Q: What does r2SCAN give for tetragonal YAu2Ga2 (I4/mmm, No. 139)?
A: The 4d-projected electron count per Y site in the occupied bands is 1.9, the normalized first moment of the occupied Y 4d projected density of states about E_F is -2.65 eV, the 5d-projected electron count per Au site in the occupied bands is 9.5, the normalized first moment of the occupied Au 5d projected density of states about E_F is -5.32 eV, the 4s-projected electron count per Ga site in the occupied bands is 1.2 and the normalized first moment of the occupied Ga 4s projected density of states about E_F is -6.65 eV.

Q: What does r2SCAN+rVV10 give for orthorhombic K2InSn2Cl7 (Imm2, No. 44)?
A: The 3p-projected electron count per K site in the occupied bands is 6.0, the VBM-referenced center of mass of the occupied K 3p partial DOS is -13.09 eV, the 5s-projected electron count per In site in the occupied bands is 2.0, the VBM-referenced center of mass of the occupied In 5s partial DOS is -2.58 eV, the 5p-projected electron count per In site in the occupied bands is 0.6 and the 5s-projected electron count per Sn site in the occupied bands is 1.9.

Task: estimate the r2SCAN result for monoclinic palladium diphosphide (C2/c, No. 15).
Answer: 4d-projected electron count per Pd site in the occupied bands 9.1, VBM-referenced center of mass of the occupied Pd 4d partial DOS -3.44 eV, 3p-projected electron count per P site in the occupied bands 3.4 and VBM-referenced center of mass of the occupied P 3p partial DOS -4.29 eV

Task: estimate the r2SCAN result for orthorhombic Mo5Rh6Pd (Immm, No. 71).
Answer: 4d-projected electron count per Mo site in the occupied bands 5.1, normalized first moment of the occupied Mo 4d projected density of states about E_F -2.95 eV, 4d-projected electron count per Rh site in the occupied bands 8.2, normalized first moment of the occupied Rh 4d projected density of states about E_F -3.21 eV, 4d-projected electron count per Pd site in the occupied bands 9.1 and normalized first moment of the occupied Pd 4d projected density of states about E_F -3.63 eV

Q: What does r2SCAN give for monoclinic ThAs8O18 (C2/c, No. 15)?
A: The 6d-projected electron count per Th site in the occupied bands is 1.3, the VBM-referenced center of mass of the occupied Th 6d partial DOS is -3.74 eV, the 5f-projected electron count per Th site in the occupied bands is 0.6, the VBM-referenced center of mass of the occupied Th 5f partial DOS is -2.27 eV, the 4s-projected electron count per As site in the occupied bands is 1.0 and the VBM-referenced center of mass of the occupied As 4s partial DOS is -7.41 eV.

Task: estimate the r2SCAN result for Sr3Zn8Al3 (Immm).
Answer: 3d-projected electron count per Zn site in the occupied bands 10, normalized first moment of the occupied Zn 3d projected density of states about E_F -7.53 eV, 3p-projected electron count per Al site in the occupied bands 3.1 and normalized first moment of the occupied Al 3p projected density of states about E_F -2.90 eV

Q: What does r2SCAN give for orthorhombic Hf2Zr (Cmcm, No. 63)?
A: The 5d-projected electron count per Hf site in the occupied bands is 3.0, the normalized first moment of the occupied Hf 5d projected density of states about E_F is -1.73 eV, the 4d-projected electron count per Zr site in the occupied bands is 3.1 and the normalized first moment of the occupied Zr 4d projected density of states about E_F is -1.64 eV.

Q: What does r2SCAN give for monoclinic La5Ni2Au5 (C2/m, No. 12)?
A: The 5d-projected electron count per La site in the occupied bands is 2.2, the normalized first moment of the occupied La 5d projected density of states about E_F is -2.43 eV, the 4f-projected electron count per La site in the occupied bands is 0.2, the normalized first moment of the occupied La 4f projected density of states about E_F is -2.18 eV, the 3d-projected electron count per Ni site in the occupied bands is 8.9 and the normalized first moment of the occupied Ni 3d projected density of states about E_F is -1.56 eV.